DFT results

Task: estimate the r2SCAN+U result for MnO2 (I4/m).
Answer: r2SCAN+U BTE phonon MFP at 50% thermal conductivity accumulation at 300 K 139.4 nm and Γ_4ph/Γ_total of heat-carrying phonons at 300 K (r2SCAN+U, BTE) 3.0 %

Q: What does r²SCAN give for Mn5Si3-type Y5Si3?
A: The product λ⟨ω²⟩ of EPC constant and mean square phonon frequency in r2SCAN, with any SOC correction is 109 meV² and the logarithmic average phonon frequency ω_log is 13.3 meV.

Q: What does TASK give for K4GeSe4 (Pnma)?
A: The computed E_g^dir − E_g (TASK) is 0.00 eV.

Q: What does DFT-LDA give for a (101)-oriented surface of scandium germanide ScGe2 (Cmcm, #63)?
A: The vacuum work function is 4.16 eV.